DFT results

When a gallium-for-indium substitution in CoCuIn in Cmcm (1 out of 8) is calculated with PBEsol+DMFT, the long-time d-shell moment in the paramagnet (maximum over sites) is 0.783 μB and the largest instantaneous d-shell magnetic moment is 1.565 μB.

When La2Ni2O5 in C2/c is calculated with PBEsol+DMFT (remark: doubtful: the cells may be in different spin or electronic states, so their differences needn't come from the stated change), the long-time d-shell moment in the paramagnet (maximum over sites) is 1.799 μB and the largest instantaneous d-shell magnetic moment is 1.863 μB.

When Hf₂Ni₂Au in P4/mbm is calculated with PBEsol+DMFT, the long-time d-shell moment in the paramagnet (maximum over sites) is 0.039 μB, the largest instantaneous d-shell magnetic moment is 1.028 μB and the effective mass enhancement is 1.073.

We ran PBEsol+DMFT on the (010) surface of K2VCl3F in Immm (4.9 Å film) (remark: not the ground state) and found that its long-time d-shell moment in the paramagnet (maximum over sites) is 2.962 μB and its largest instantaneous d-shell magnetic moment is 3.011 μB.

We ran PBEsol+DMFT on V₃Se₄ in C2/m and found that its long-time d-shell moment in the paramagnet (maximum over sites) is 2.389 μB and its largest instantaneous d-shell magnetic moment is 2.724 μB.

We ran PBEsol+DMFT on Co substituting for Mg in ilmenite-type MgGeO3 in R-3 (25% Co) and found that its long-time d-shell moment in the paramagnet (maximum over sites) is 2.877 μB and its largest instantaneous d-shell magnetic moment is 2.900 μB.

We ran PBEsol+DMFT on a silver-for-nickel substitution in Zr₂Ir₂CoNiAl₂ in P4̄m2 (1 out of 4) and found that its long-time d-shell moment in the paramagnet (maximum over sites) is 0.823 μB and its largest instantaneous d-shell magnetic moment is 1.558 μB.

We ran PBEsol+DMFT on Sc₃Ir₂Co(010) surface in Cmmm (film 13.4 angstroms in thickness) and found that its long-time d-shell moment in the paramagnet (maximum over sites) is 0.779 μB, its largest instantaneous d-shell magnetic moment is 1.546 μB and its effective mass enhancement is 1.564.